First-principles data

According to ωB97M-V/SMD//B3LYP-D4 with no outer waters, the [Hg(NO3)(OH)(H2O)2] species in an aqueous medium (distorted seesaw, singlet, ligand bound by 1 O; ligand, in any protonation state: nitrate) has an IAO charge on Hg of 1.40 e, a NO3 ligand charge (IAO) of -0.80 e, an average H2O ligand charge (IAO) of 0.03 e, an IAO partial charge of the OH ligand of -0.64 e and an intrinsic atomic orbital (IAO) charge of the most positive hydrogen of 0.422 e.